Crystal & Case & Method & Remark & lg θ$_{eq}$ for molecular adsorption at 250 °C, with no reactions considered \\
\hline
NH$_{2}$/NH-terminated amorphous Si$_{3}$N$_{4}$ (4.3 NH$_{2}$/nm², 4.3 NH/nm²) & bis(ethylcyclopentadienyl)ruthenium adsorbed on a full inhibitor layer of dichlorodimethylsilane (bound by SiMe2Cl2 + H* → SiC2H6Cl* + HCl; 2.6 per nm²), 1.16 nm² periodic slab, gas held at 10 Pa & transition-state theory on rev-vdW-DF2//r2SCAN+rVV10 & not checked against measurements; one patch of a glass that a learned potential made; the slab has a lower form; with estimated vibrations & -7.9 \\
amorphous SiO$_{2}$ surface bearing 4.1 OH groups per nm² & HfCl4 adsorbed on a full inhibitor layer of methanesulfonic acid (bound by MeSO3H + OH* → CH3SO3* + H2O; 3.4 per nm²), less one molecule per cell,, 1.45 nm² periodic slab, gas held at 10 Pa & transition-state theory on ωB97M-V//r2SCAN+rVV10 & not checked against measurements; one patch of a glass that a learned potential made; the slab has a lower form; with estimated vibrations & -0.4 \\
Al$_{2}$O$_{3}$ (amorphous, 7.2 surface F per nm²) & tricarbonyl(trimethylenemethane)ruthenium adsorbed, 1.11 nm² periodic slab, gas held at 10 Pa & transition-state theory on r2SCAN+rVV10 & not checked against measurements; one patch of a glass that a learned potential made; the slab has a lower form & -4.0 \\
bare tungsten(110) & pentanenitrile adsorbed, 1.13 nm² periodic slab, gas held at 10 Pa & transition-state theory on rev-vdW-DF2//r2SCAN+rVV10 & this method missed its lab check on desorption & 0.0 \\
clean (100) surface of TiN & tetrakis(dimethylamido)hafnium adsorbed on a full inhibitor layer of butanal (bound by butanal → C4H7O* + ½ H2; 5.6 per nm²), less one molecule per cell,, 1.78 nm² periodic slab, gas held at 10 Pa & transition-state theory on rev-vdW-DF2//r2SCAN+rVV10 & not checked against measurements; with estimated vibrations & -9.7 \\
bare ruthenium(0001) & methoxo(methyl)bis(methylcyclopentadienyl)hafnium adsorbed on a full inhibitor layer of butanal (bound by butanal → C4H7O* + ½ H2; 3.8 per nm²), less one molecule per cell,, 1.57 nm² periodic slab, gas held at 10 Pa & transition-state theory on rev-vdW-DF2//r2SCAN+rVV10 & not checked against measurements; with estimated vibrations & -6.9 \\
Cu$_{2}$O(100) surface bearing 5.6 bridging OH groups per nm², representing the native oxide of copper & tricarbonyl(trimethylenemethane)ruthenium adsorbed on a full inhibitor layer of butylphosphonic acid (bound by BuPO3H2 + OH* → PC4H10O3* + H2O; 5.6 per nm²), 1.43 nm² periodic slab, gas held at 10 Pa & transition-state theory on rev-vdW-DF2//r2SCAN+rVV10 & not checked against measurements; with estimated vibrations & -11.4 \\
bare copper(111) & Hf(NO3)4 adsorbed, 0.88 nm² periodic slab, gas held at 10 Pa & transition-state theory on r2SCAN+rVV10 & the adsorbed molecule has a nearly broken bond & -0.5 \\
amorphous HfO$_{2}$ surface bearing 6.7 OH groups per nm² & (cyclopentadienyl)tris(dimethylamido)hafnium adsorbed on a full inhibitor layer of butyltrihydroxysilane (bound by Si(nBu)(OH)3 + OH* → SiC4H11O3* + H2O; 4.2 per nm²), 1.19 nm² periodic slab, gas held at 10 Pa & transition-state theory on optB88-vdW//r2SCAN+rVV10 & not checked against measurements; one patch of a glass that a learned potential made; the reference layer relaxed to a lower form; with estimated vibrations & -5.5 \\
bare Mo(110) & bis(ethylbenzene)molybdenum adsorbed on a full inhibitor layer of acetylacetone (enol) (bound by Hacac → C5H7O2* + ½ H2; 3.3 per nm²), 1.54 nm² cell, gas at 10 Pa & transition-state theory on rev-vdW-DF2//r2SCAN+rVV10 & not checked against measurements; with estimated vibrations & -9.2 \\
amorphous WO$_{3}$ with 4.1 OH/nm² (model of the native oxide on W) & tricarbonyl(2,3-dimethylbutadiene)ruthenium adsorbed, 1.46 nm² periodic slab, gas held at 10 Pa & transition-state theory on optB88-vdW//r2SCAN+rVV10 & not checked against measurements; one patch of a glass that a learned potential made & -5.6 \\
hydroxylated monoclinic ZrO2(-111), with 4.5 bridging OH per nm², carrying the product of Mo(CO)6 → Mo(CO)5* + CO & H2 adsorbed, 1.33 nm² cell, gas at 10 Pa & transition-state theory on rev-vdW-DF2//r2SCAN+rVV10 & not checked against measurements & -8.3 \\